First-principles data

Within AM05, ordered Mg0.5Zn0.5Pt3 (Fm-3m) (-1.6% equibiaxial strain in (111)) is found to have a density of electronic states g(E) within roughly 0.2 eV on either side of the Fermi level of 0.871 states/eV per atom. Within DFT-PBEsol, VPt3Zn2 intermetallic (P4/mmm) is found to have a density of electronic states g(E) within roughly 0.2 eV on either side of the Fermi level of 0.512 states/eV per atom. Within DFT (LDA), barium zirconium palladium antimonide (BaZrPd2Sb2) (P-3m1) is found to have a density of electronic states g(E) within roughly 0.2 eV on either side of the Fermi level of 0.479 states/eV per atom. NbMoNi3Al3 intermetallic (Pmm2) was studied in DFT-PBEsol, where its density of electronic states g(E) within roughly 0.2 eV on either side of the Fermi level equals 0.851 states/eV per atom. Au3Cu intermetallic (Pmmn) was studied in MS-B86bl, where its density of electronic states g(E) within roughly 0.2 eV on either side of the Fermi level equals 0.308 states/eV per atom. BaAl2SnO6 (P4/mmm) was studied in r2SCAN+SOC, where its density of electronic states g(E) within roughly 0.2 eV on either side of the Fermi level equals 0.131 states/eV per atom. Hf4Ni3 intermetallic (P6/mmm) was studied in r2SCAN+rVV10, where its density of electronic states g(E) within roughly 0.2 eV on either side of the Fermi level equals 0.721 states/eV per atom. titanium germanide (TiGe) (P2_13) was studied in rev-vdW-DF2, where its density of electronic states g(E) within roughly 0.2 eV on either side of the Fermi level equals 0.993 states/eV per atom. Within vdW-DF, vanadium tungsten silicide (VW2Si6) (Immm) (ε_[100] = +1.6%, uniaxial) is found to have a density of electronic states g(E) within roughly 0.2 eV on either side of the Fermi level of 0.296 states/eV per atom. barium calcium niobium sulfide (Ba2CaNbS6) (C2/m) (1 GPa) was studied in optPBE-vdW, where its density of electronic states g(E) within roughly 0.2 eV on either side of the Fermi level equals 0.746 states/eV per atom. Within MVS, Ni2Ag2Sn3 intermetallic (Amm2) is found to have a density of electronic states g(E) within roughly 0.2 eV on either side of the Fermi level of 0.477 states/eV per atom. CuAuSn8 (C222) (+0.8% biaxial strain in the (010) plane) was studied in DFT-PBEsol (remark: doubtful), where its density of electronic states g(E) within roughly 0.2 eV on either side of the Fermi level equals 0.458 states/eV per atom. Within DFT-HSE06, AuPd2AgSn2 intermetallic (P3m1) is found to have a density of electronic states g(E) within roughly 0.2 eV on either side of the Fermi level of 0.278 states/eV per atom. indium selenide (In3Se4) (R-3m) (1 GPa) was studied in DFT-r2SCAN, where its density of electronic states g(E) within roughly 0.2 eV on either side of the Fermi level equals 0.153 states/eV per atom. Within WC, gallium cobalt fluoride (GaCoF6) (R-3) is found to have a density of electronic states g(E) within roughly 0.2 eV on either side of the Fermi level of 0.706 states/eV per atom, a spin polarization P close to the Fermi level of -100 % and a maximum local spin moment of 3.116 μ_B. Fe3Mn2 intermetallic (I4/mmm) was studied in WC, where its density of electronic states g(E) within roughly 0.2 eV on either side of the Fermi level equals 1.208 states/eV per atom, its spin polarization P close to the Fermi level equals 48.46 % and its maximum local spin moment equals 2.226 μ_B. Ru2FeAl (Fm-3m) (+1.6% biaxial strain in the (110) plane) was studied in HISS (remark: not the ground state), where its density of electronic states g(E) within roughly 0.2 eV on either side of the Fermi level equals 0.506 states/eV per atom, its spin polarization P close to the Fermi level equals -4.89 % and its maximum local spin moment equals 3.503 μ_B. Within rev-vdW-DF2, tin hafnium molybdenum sulfide (SnHfMoS6) (P3m1) (6 GPa) is found to have a density of electronic states g(E) within roughly 0.2 eV on either side of the Fermi level of 0.204 states/eV per atom. Within AM05, Au4Ga3Pb3 intermetallic (P3m1) is found to have a density of electronic states g(E) within roughly 0.2 eV on either side of the Fermi level of 0.337 states/eV per atom. Within DFT-r2SCAN, beryllium copper sulfide (BeCu4S5) (R3m) ((11-20) in-plane biaxial strain of +1%, no out-of-plane cell relaxation) is found to have a density of electronic states g(E) within roughly 0.2 eV on either side of the Fermi level of 0.652 states/eV per atom, a strain energy Es of 1.895 meV/atom and a half-trace of the in-plane stress tensor (compression negative) of 2.038 GPa. Within optB88-vdW, TaHf2SSe5 (Cm) is found to have a density of electronic states g(E) within roughly 0.2 eV on either side of the Fermi level of 0.348 states/eV per atom. Within r2SCAN+rVV10, TiWMoCo (Imm2) is found to have a density of electronic states g(E) within roughly 0.2 eV on either side of the Fermi level of 0.707 states/eV per atom, a mean Fermi speed of 4.000 10⁵ m/s, a spin polarization P close to the Fermi level of 23.34 % and a maximum local spin moment of 1.612 μ_B. Within DFT-PBEsol, Ti2Co3Ni2Al3 intermetallic (P4mm) (ε_[100] = +1.5%, uniaxial) is found to have a density of electronic states g(E) within roughly 0.2 eV on either side of the Fermi level of 0.743 states/eV per atom, a spin polarization P close to the Fermi level of 0.58 %, a maximum local spin moment of 0.531 μ_B, a strain energy Es of 0.132 meV/atom and an applied uniaxial stress (σ > 0 for tension) of 1.458 GPa. AgZnBi (C2/m) (+1.2% biaxial strain in the (010) plane) was studied in DFT-PBEsol, where its density of electronic states g(E) within roughly 0.2 eV on either side of the Fermi level equals 0.222 states/eV per atom, its strain energy Es equals 1.587 meV/atom and its half-trace of the in-plane stress tensor (compression negative) equals 0.982 GPa. Within AM05, In3GaSn4 (Cmmm) (remark: doubtful: the k-mesh, or the interpolation on it, may be too coarse) is found to have a density of electronic states g(E) within roughly 0.2 eV on either side of the Fermi level of 0.486 states/eV per atom. Within vdW-DF-C09, Ge3Se2S (Amm2) (-1.6% equibiaxial strain in (001)) is found to have a density of electronic states g(E) within roughly 0.2 eV on either side of the Fermi level of 0.081 states/eV per atom. Within AM05, CrNi5Cu2 intermetallic (I4/mmm) is found to have a density of electronic states g(E) within roughly 0.2 eV on either side of the Fermi level of 1.181 states/eV per atom, a spin polarization P close to the Fermi level of 31.17 % and a maximum local spin moment of 1.376 μ_B. Al (aluminium) (Pm-3n) was studied in DFT (LDA), where its density of electronic states g(E) within roughly 0.2 eV on either side of the Fermi level equals 0.391 states/eV per atom. Ba2Au4InSi3 (P-4m2) was studied in LAK, where its density of electronic states g(E) within roughly 0.2 eV on either side of the Fermi level equals 0.438 states/eV per atom. Within DFT-PBEsol, scandium bismuth oxide (ScBiO2) (R-3m) (using the LuBiO2 cell parameters) is found to have a density of electronic states g(E) within roughly 0.2 eV on either side of the Fermi level of 0.126 states/eV per atom. Within HSE12s, A7 elemental phosphorus (R-3m) is found to have a density of electronic states g(E) within roughly 0.2 eV on either side of the Fermi level of 0.122 states/eV per atom. auricupride (Cu3Au) was studied in DFT (LDA), where its density of electronic states g(E) within roughly 0.2 eV on either side of the Fermi level equals 0.283 states/eV per atom and its mean Fermi speed equals 9.644 10⁵ m/s.